Relaxed structures from a DFT study of Au on Si's site at the Frank partial of vacancy type in Si (Fd-3m)

They can include metastable forms and reference structures, such as a clean host or a free molecule. Learned potentials proposed many of the starting structures, and made any amorphous part.

The defect in the dipole's cell (AuSi615, charge -1), relaxed in r2SCAN:
616
Lattice="21.269 -20.057 -2.2998 19.0102 20.057 1.6686 0 0 15.3992" pbc="T T T"
Si 31.862 -7.05 -0.556
Si 34.043 -6.053 -0.585
Si 34.054 -3.657 -0.612
Si 29.591 -3.131 -0.613
Si 36.292 -2.802 -0.617
Si 22.997 -13.385 -0.36
Si 23.028 -11.031 -0.365
Si 29.706 -10.592 -0.447
Si 25.254 -10.154 -0.394
Si 25.29 -7.793 -0.394
Si 20.738 -7.294 -0.356
Si 27.479 -6.784 -0.434
Si 20.73 -4.987 -0.351
Si 27.508 -4.404 -0.42
Si 22.929 -4.206 -0.36
Si 18.595 -1.129 -0.365
Si 18.445 -17.292 -0.339
Si 20.716 -16.532 -0.346
Si 20.743 -14.18 -0.341
Si 16.188 -13.329 -0.304
Si 16.204 -10.966 -0.295
Si 18.484 -10.343 -0.329
Si 18.501 -8.023 -0.336
Si 14.025 -6.886 -0.295
Si 14.041 -4.551 -0.33
Si 16.345 -4.168 -0.344
Si 22.75 -1.926 -0.288
Si 11.763 -9.72 -0.196
Si 11.737 -7.332 -0.164
Si 24.856 -1.099 -0.213
Si 7.379 -6.054 -0.09
Si 24.828 1.168 -0.114
Si 7.407 -3.636 -0.044
Si 9.673 -2.885 -0.048
Si 2.825 -0.4 0.046
Si 27.107 1.394 0.041
Si 7.317 0.441 0.13
Si 9.553 -0.347 0.242
Si 30.735 0.363 1.079
Si 32.969 -0.43 1.191
Si 30.735 -3.882 1.319
Si 32.918 -2.867 1.308
Si 13.181 -1.372 1.274
Si 39.715 -0.408 1.306
Si 37.468 0.378 1.281
Si 30.721 -6.314 1.37
Si 15.458 -1.133 1.434
Si 30.619 2.904 1.366
Si 32.89 3.649 1.363
Si 32.923 6.069 1.404
Si 26.366 -13.254 1.537
Si 26.393 -10.876 1.525
Si 28.571 -9.873 1.484
Si 28.613 -7.481 1.478
Si 24.124 -7.13 1.539
Si 26.311 -3.847 1.53
Si 15.43 1.132 1.531
Si 28.551 7.352 1.482
Si 28.524 9.741 1.516
Si 21.865 -17.299 1.576
Si 24.121 -16.494 1.569
Si 17.322 -14.133 1.612
Si 24.141 -14.129 1.561
Si 19.598 -13.427 1.589
Si 19.626 -11.087 1.59
Si 21.878 -10.314 1.564
Si 15.114 -10.1 1.637
Si 21.899 -7.98 1.564
Si 15.113 -7.755 1.625
Si 17.401 -7.242 1.592
Si 17.421 -4.943 1.582
Si 24.123 -4.801 1.554
Si 19.638 -4.22 1.577
Si 12.972 -3.659 1.593
Si 19.606 -1.913 1.57
Si 21.746 -1.137 1.632
Si 17.536 1.96 1.606
Si 26.244 4.581 1.646
Si 26.258 6.915 1.61
Si 21.768 8.118 1.641
Si 21.82 10.453 1.566
Si 24.099 10.974 1.565
Si 24.124 13.334 1.617
Si 12.842 -10.651 1.709
Si 26.065 -1.56 1.715
Si 21.693 1.165 1.683
Si 17.356 4.24 1.681
Si 23.935 4.213 1.664
Si 12.766 4.42 1.737
Si 19.554 5.036 1.668
Si 12.786 6.797 1.749
Si 19.538 7.347 1.686
Si 14.969 7.801 1.71
Si 14.982 10.16 1.695
Si 17.206 10.994 1.696
Si 17.298 13.346 1.698
Si 19.586 14.076 1.711
Si 19.591 16.462 1.695
Si 21.849 17.269 1.668
Si 8.424 -6.999 1.823
Si 10.667 -6.373 1.786
Si 10.669 -3.952 1.836
Si 23.832 1.94 1.788
Si 10.555 10.601 1.767
Si 4.006 -3.549 1.916
Si 6.271 -2.796 1.901
Si 3.996 2.792 1.945
Si 10.688 3.147 1.932
Si 6.229 3.659 1.935
Si 6.236 6.055 1.909
Si 8.412 7.059 1.877
Si 6.207 -0.386 2.032
Si 27.681 0.143 2.024
Si 3.964 0.397 1.982
Si 10.569 0.682 2.223
Si 29.716 -0.664 2.947
Si 12.605 -0.128 3.142
Si 34.088 0.397 3.141
Si 34.053 -3.657 3.236
Si 29.592 -3.132 3.237
Si 36.291 -2.801 3.228
Si 36.324 -0.406 3.192
Si 31.861 -7.049 3.294
Si 34.043 -6.052 3.262
Si 34.034 2.812 3.271
Si 36.305 3.558 3.26
Si 29.619 3.973 3.332
Si 31.869 7.017 3.345
Si 29.706 -10.591 3.403
Si 27.48 -6.785 3.416
Si 27.509 -4.406 3.43
Si 16.454 -1.896 3.38
Si 29.623 6.393 3.381
Si 18.444 -17.288 3.51
Si 20.716 -16.531 3.503
Si 20.743 -14.179 3.508
Si 22.997 -13.385 3.489
Si 16.188 -13.328 3.545
Si 23.028 -11.031 3.484
Si 18.484 -10.343 3.52
Si 25.254 -10.154 3.455
Si 18.501 -8.024 3.514
Si 25.29 -7.793 3.455
Si 20.738 -7.294 3.493
Si 20.73 -4.987 3.498
Si 14.041 -4.55 3.521
Si 16.345 -4.167 3.506
Si 22.929 -4.206 3.489
Si 18.594 -1.126 3.484
Si 18.542 1.175 3.535
Si 14.215 1.576 3.451
Si 25.164 7.792 3.538
Si 25.15 10.137 3.525
Si 27.433 10.669 3.458
Au 20.604 10.994 3.541
Si 16.204 -10.965 3.553
Si 14.026 -6.885 3.556
Si 22.75 -1.926 3.56
Si 24.856 -1.099 3.634
Si 20.681 1.957 3.597
Si 27.314 3.684 3.571
Si 13.958 3.856 3.639
Si 20.645 4.265 3.588
Si 16.139 4.804 3.613
Si 22.854 5.013 3.582
Si 16.121 7.121 3.629
Si 22.862 7.321 3.562
Si 18.319 7.989 3.598
Si 18.324 10.303 3.616
Si 13.871 10.876 3.646
Si 13.915 13.254 3.636
Si 20.811 13.362 3.638
Si 16.151 14.114 3.615
Si 23.024 14.146 3.566
Si 16.167 16.478 3.606
Si 18.431 17.264 3.602
Si 11.764 -9.72 3.651
Si 11.737 -7.331 3.686
Si 24.828 1.168 3.731
Si 11.657 7.494 3.691
Si 11.691 9.885 3.686
Si 7.388 -6.047 3.773
Si 7.41 -3.631 3.811
Si 9.675 -2.882 3.806
Si 9.553 6.327 3.801
Si 2.825 -0.395 3.895
Si 0.579 0.379 3.869
Si 27.107 1.395 3.89
Si 7.366 2.878 3.865
Si 9.545 3.896 3.852
Si 7.318 0.442 3.984
Si 9.554 -0.345 4.093
Si 30.736 0.364 4.928
Si 32.97 -0.429 5.04
Si 13.182 -1.37 5.128
Si 37.465 0.383 5.129
Si 30.721 -6.314 5.22
Si 30.736 -3.881 5.169
Si 32.918 -2.867 5.157
Si 39.711 -0.398 5.153
Si 30.619 2.905 5.215
Si 32.89 3.65 5.212
Si 28.57 -9.873 5.335
Si 28.613 -7.482 5.329
Si 15.459 -1.132 5.284
Si 32.923 6.069 5.253
Si 28.55 7.353 5.33
Si 21.863 -17.295 5.426
Si 24.12 -16.493 5.42
Si 24.14 -14.128 5.411
Si 19.599 -13.428 5.438
Si 26.366 -13.253 5.388
Si 19.627 -11.087 5.439
Si 26.392 -10.875 5.375
Si 21.878 -10.314 5.413
Si 21.899 -7.98 5.413
Si 17.401 -7.242 5.442
Si 24.124 -7.13 5.388
Si 17.422 -4.943 5.431
Si 24.123 -4.801 5.403
Si 19.638 -4.22 5.426
Si 26.311 -3.847 5.379
Si 12.975 -3.657 5.446
Si 19.606 -1.913 5.418
Si 15.432 1.134 5.38
Si 28.524 9.741 5.36
Si 17.322 -14.131 5.461
Si 15.115 -10.101 5.486
Si 15.114 -7.755 5.475
Si 21.746 -1.137 5.48
Si 21.693 1.165 5.529
Si 17.538 1.963 5.456
Si 17.357 4.243 5.525
Si 23.935 4.214 5.5
Si 26.243 4.582 5.493
Si 19.555 5.039 5.515
Si 26.257 6.917 5.454
Si 19.53 7.351 5.503
Si 21.746 8.161 5.462
Si 17.198 11.001 5.532
Si 24.092 10.992 5.494
Si 24.134 13.349 5.492
Si 17.295 13.355 5.53
Si 19.572 14.123 5.512
Si 19.583 16.493 5.52
Si 21.849 17.276 5.513
Si 12.842 -10.651 5.557
Si 10.674 -6.372 5.64
Si 26.065 -1.56 5.562
Si 23.831 1.941 5.632
Si 12.765 4.42 5.591
Si 12.787 6.797 5.607
Si 14.97 7.803 5.566
Si 14.979 10.162 5.589
Si 21.795 10.519 5.556
Si 10.555 10.601 5.618
Si 8.434 -7 5.679
Si 10.672 -3.951 5.688
Si 8.412 7.059 5.728
Si 3.987 -3.556 5.767
Si 6.257 -2.803 5.752
Si 3.962 0.401 5.831
Si 3.995 2.796 5.794
Si 10.687 3.148 5.786
Si 6.228 3.662 5.786
Si 6.236 6.057 5.76
Si 6.201 -0.39 5.881
Si 27.681 0.143 5.872
Si 10.568 0.682 6.075
Si 29.717 -0.664 6.796
Si 36.324 -0.403 7.042
Si 12.607 -0.118 6.993
Si 34.088 0.398 6.991
Si 31.86 -7.047 7.145
Si 34.042 -6.048 7.112
Si 34.052 -3.653 7.087
Si 29.592 -3.131 7.087
Si 36.29 -2.798 7.078
Si 34.033 2.813 7.12
Si 36.304 3.561 7.11
Si 16.455 -1.897 7.229
Si 29.62 3.972 7.181
Si 29.624 6.392 7.229
Si 31.87 7.016 7.194
Si 22.996 -13.385 7.339
Si 23.026 -11.032 7.334
Si 29.699 -10.591 7.258
Si 25.251 -10.154 7.305
Si 25.289 -7.793 7.305
Si 20.739 -7.294 7.342
Si 27.479 -6.784 7.266
Si 20.731 -4.987 7.347
Si 27.509 -4.404 7.28
Si 22.929 -4.206 7.338
Si 18.595 -1.127 7.334
Si 14.222 1.586 7.301
Si 27.472 10.669 7.317
Si 18.441 -17.285 7.361
Si 20.715 -16.532 7.355
Si 20.743 -14.18 7.359
Si 16.189 -13.33 7.395
Si 16.207 -10.966 7.402
Si 18.487 -10.344 7.369
Si 18.502 -8.024 7.363
Si 14.029 -6.885 7.408
Si 14.043 -4.55 7.372
Si 16.347 -4.167 7.356
Si 22.75 -1.926 7.408
Si 18.543 1.174 7.383
Si 20.683 1.953 7.444
Si 27.314 3.683 7.418
Si 20.647 4.261 7.432
Si 22.857 5.006 7.417
Si 22.862 7.317 7.385
Si 25.166 7.788 7.383
Si 25.202 10.129 7.388
Si 18.396 10.335 7.447
Si 22.971 14.139 7.415
Si 18.425 17.277 7.444
Si 11.778 -9.721 7.506
Si 11.742 -7.332 7.538
Si 24.856 -1.1 7.481
Si 13.971 3.871 7.489
Si 16.16 4.826 7.463
Si 16.152 7.152 7.478
Si 11.652 7.494 7.545
Si 18.379 8.004 7.451
Si 11.675 9.885 7.547
Si 13.846 10.881 7.509
Si 20.661 11.099 7.487
Si 13.912 13.258 7.485
Si 20.691 13.435 7.465
Si 16.15 14.121 7.453
Si 16.164 16.485 7.453
Si 7.37 -6.057 7.617
Si 24.828 1.167 7.575
Si 7.401 -3.638 7.659
Si 9.669 -2.888 7.655
Si 2.824 -0.386 7.746
Si 0.576 0.383 7.72
Si 27.106 1.394 7.738
Si 7.363 2.876 7.715
Si 9.542 3.895 7.704
Si 9.55 6.326 7.654
Si 7.315 0.439 7.832
Si 9.551 -0.348 7.942
Si 30.736 0.364 8.778
Si 32.971 -0.428 8.891
Si 30.735 -3.879 9.019
Si 32.919 -2.865 9.009
Si 13.18 -1.368 8.976
Si 39.707 -0.385 9.008
Si 37.46 0.387 8.981
Si 30.721 -6.311 9.07
Si 15.458 -1.135 9.134
Si 30.619 2.904 9.064
Si 32.89 3.649 9.062
Si 32.924 6.068 9.103
Si 26.362 -13.254 9.237
Si 26.386 -10.876 9.225
Si 28.56 -9.872 9.185
Si 28.612 -7.48 9.179
Si 24.124 -7.129 9.238
Si 26.31 -3.846 9.229
Si 15.431 1.13 9.23
Si 28.553 7.35 9.178
Si 28.543 9.737 9.218
Si 21.862 -17.299 9.28
Si 24.118 -16.495 9.271
Si 17.322 -14.132 9.313
Si 24.138 -14.13 9.262
Si 19.598 -13.428 9.289
Si 19.626 -11.087 9.29
Si 21.877 -10.314 9.264
Si 15.125 -10.102 9.336
Si 21.899 -7.98 9.263
Si 15.117 -7.756 9.326
Si 17.404 -7.242 9.292
Si 17.423 -4.943 9.281
Si 24.123 -4.801 9.253
Si 19.639 -4.221 9.276
Si 12.972 -3.657 9.294
Si 19.607 -1.914 9.267
Si 21.747 -1.138 9.329
Si 17.538 1.955 9.305
Si 23.937 4.211 9.343
Si 26.246 4.577 9.341
Si 26.259 6.911 9.302
Si 21.784 8.048 9.346
Si 24.089 10.979 9.315
Si 24.105 13.34 9.329
Si 12.856 -10.654 9.408
Si 26.064 -1.559 9.412
Si 21.694 1.163 9.378
Si 17.357 4.234 9.377
Si 12.771 4.424 9.439
Si 19.556 5.015 9.366
Si 19.543 7.321 9.369
Si 14.986 7.809 9.412
Si 15.014 10.169 9.414
Si 21.804 10.364 9.376
Si 17.248 11.037 9.382
Si 17.283 13.39 9.386
Si 19.538 14.19 9.38
Si 19.568 16.536 9.378
Si 21.843 17.288 9.365
Si 8.425 -7.003 9.524
Si 10.668 -6.374 9.486
Si 10.669 -3.954 9.537
Si 23.832 1.937 9.476
Si 12.796 6.802 9.453
Si 10.545 10.603 9.475
Si 3.983 -3.557 9.614
Si 6.254 -2.806 9.601
Si 3.994 2.797 9.646
Si 10.691 3.149 9.633
Si 6.227 3.661 9.637
Si 6.234 6.057 9.611
Si 8.409 7.06 9.58
Si 6.2 -0.392 9.731
Si 27.681 0.143 9.721
Si 3.962 0.404 9.682
Si 10.568 0.682 9.924
Si 29.716 -0.663 10.646
Si 12.607 -0.119 10.843
Si 34.089 0.398 10.843
Si 34.053 -3.654 10.938
Si 29.591 -3.131 10.937
Si 36.292 -2.8 10.935
Si 36.325 -0.405 10.896
Si 31.861 -7.048 10.994
Si 34.043 -6.049 10.966
Si 34.033 2.813 10.971
Si 36.305 3.559 10.962
Si 29.621 3.97 11.031
Si 31.871 7.014 11.044
Si 29.699 -10.591 11.098
Si 27.478 -6.783 11.117
Si 27.508 -4.403 11.13
Si 16.454 -1.899 11.079
Si 29.625 6.389 11.079
Si 18.445 -17.292 11.211
Si 20.715 -16.531 11.206
Si 20.743 -14.179 11.21
Si 22.996 -13.385 11.19
Si 16.188 -13.329 11.246
Si 23.026 -11.031 11.185
Si 18.486 -10.343 11.222
Si 25.251 -10.153 11.157
Si 18.502 -8.024 11.214
Si 25.289 -7.792 11.155
Si 20.739 -7.294 11.193
Si 20.731 -4.987 11.198
Si 14.042 -4.55 11.219
Si 16.346 -4.169 11.205
Si 22.929 -4.205 11.188
Si 18.595 -1.131 11.184
Si 18.542 1.169 11.234
Si 14.222 1.585 11.15
Si 25.176 7.775 11.237
Si 25.185 10.119 11.227
Si 27.46 10.665 11.156
Si 16.207 -10.966 11.256
Si 11.78 -9.722 11.345
Si 14.028 -6.885 11.255
Si 22.75 -1.925 11.259
Si 24.855 -1.098 11.331
Si 20.683 1.944 11.296
Si 27.315 3.681 11.268
Si 13.973 3.871 11.338
Si 20.649 4.249 11.288
Si 16.161 4.824 11.313
Si 22.869 4.965 11.279
Si 16.155 7.151 11.329
Si 22.887 7.26 11.265
Si 18.383 7.997 11.303
Si 18.396 10.329 11.306
Si 13.876 10.885 11.346
Si 20.653 11.097 11.273
Si 13.91 13.262 11.336
Si 20.687 13.434 11.293
Si 16.14 14.129 11.315
Si 22.966 14.137 11.262
Si 16.161 16.492 11.306
Si 18.417 17.297 11.305
Si 11.741 -7.333 11.384
Si 24.827 1.17 11.426
Si 11.659 7.496 11.391
Si 11.694 9.886 11.386
Si 7.369 -6.059 11.465
Si 7.4 -3.64 11.508
Si 9.668 -2.888 11.503
Si 9.553 6.327 11.501
Si 2.824 -0.389 11.594
Si 0.575 0.378 11.577
Si 27.106 1.393 11.588
Si 7.365 2.875 11.564
Si 9.545 3.895 11.552
Si 7.315 0.438 11.681
Si 9.551 -0.348 11.792
Si 30.735 0.364 12.629
Si 32.97 -0.429 12.742
Si 13.181 -1.368 12.825
Si 37.468 0.377 12.833
Si 30.721 -6.314 12.92
Si 30.735 -3.881 12.869
Si 32.918 -2.867 12.86
Si 39.715 -0.411 12.866
Si 30.619 2.904 12.916
Si 32.89 3.649 12.913
Si 28.57 -9.873 13.033
Si 28.613 -7.481 13.028
Si 15.458 -1.135 12.983
Si 32.923 6.068 12.954
Si 28.556 7.348 13.029
Si 21.865 -17.299 13.128
Si 24.12 -16.494 13.12
Si 24.14 -14.129 13.111
Si 19.598 -13.427 13.139
Si 26.366 -13.254 13.087
Si 19.626 -11.087 13.141
Si 26.392 -10.876 13.074
Si 21.877 -10.314 13.115
Si 21.899 -7.98 13.113
Si 17.401 -7.242 13.141
Si 24.124 -7.129 13.088
Si 17.421 -4.944 13.131
Si 24.122 -4.8 13.104
Si 19.638 -4.222 13.126
Si 26.309 -3.844 13.079
Si 12.973 -3.656 13.142
Si 19.606 -1.915 13.119
Si 15.431 1.13 13.08
Si 28.548 9.735 13.054
Si 17.322 -14.134 13.163
Si 15.115 -10.101 13.188
Si 15.113 -7.756 13.175
Si 21.747 -1.139 13.181
Si 21.694 1.162 13.233
Si 17.537 1.955 13.155
Si 17.357 4.233 13.228
Si 23.943 4.198 13.209
Si 26.249 4.574 13.193
Si 19.557 5.013 13.217
Si 26.264 6.907 13.159
Si 19.546 7.319 13.224
Si 21.788 8.042 13.192
Si 21.806 10.357 13.156
Si 17.25 11.033 13.245
Si 24.091 10.975 13.156
Si 24.104 13.336 13.175
Si 17.285 13.386 13.238
Si 19.542 14.18 13.224
Si 19.57 16.527 13.224
Si 21.843 17.284 13.215
Si 12.842 -10.652 13.26
Si 10.671 -6.373 13.333
Si 26.061 -1.557 13.263
Si 23.835 1.928 13.336
Si 12.771 4.424 13.288
Si 12.796 6.802 13.302
Si 14.986 7.808 13.263
Si 15.015 10.167 13.266
Si 10.546 10.603 13.311
Si 8.431 -7.003 13.369
Si 10.671 -3.953 13.385
Si 8.409 7.059 13.425
Si 3.987 -3.563 13.461
Si 6.256 -2.807 13.45
Si 3.961 0.398 13.533
Si 3.994 2.793 13.496
Si 10.691 3.149 13.482
Si 6.227 3.66 13.485
Si 6.233 6.056 13.458
Si 6.2 -0.393 13.58
Si 27.679 0.144 13.573
Si 10.569 0.682 13.773
Si 29.715 -0.664 14.496
Si 36.324 -0.408 14.744
Si 12.607 -0.12 14.692
Si 34.088 0.397 14.692
Si 34.034 2.812 14.821
Si 36.306 3.557 14.811
Si 16.454 -1.898 14.929
Si 29.62 3.972 14.883
Si 29.624 6.392 14.932
Si 31.87 7.016 14.895
Si 14.221 1.585 15
Si 27.478 10.664 14.989
Si 18.542 1.171 15.085
Si 20.682 1.95 15.148
Si 27.315 3.683 15.123
Si 20.648 4.257 15.143
Si 22.865 4.982 15.132
Si 22.878 7.283 15.129
Si 25.173 7.781 15.086
Si 25.213 10.123 15.061
Si 20.673 11.073 15.063
Si 20.696 13.41 15.129
Si 22.97 14.131 15.111
Si 13.971 3.87 15.188
Si 16.159 4.824 15.163
Si 16.152 7.15 15.181
Si 11.652 7.494 15.237
Si 18.38 7.999 15.153
Si 11.677 9.884 15.226
Si 18.404 10.329 15.167
Si 13.849 10.88 15.184
Si 13.915 13.257 15.188
Si 16.154 14.116 15.178
Si 16.167 16.48 15.16
Si 18.433 17.259 15.169
Si 9.55 6.326 15.348
Si 0.58 0.378 15.424
Si 7.365 2.877 15.412
Si 9.543 3.895 15.4
